Calculated properties

1. intermetallic Ta₂VRh (space group P4/mmm, no. 123): r²SCAN intensity reflection coefficient at 450 nm 52 %, intensity reflection coefficient at 550 nm 61 %, intensity reflection coefficient at 633 nm 62 %, intensity reflection coefficient at 650 nm 62 %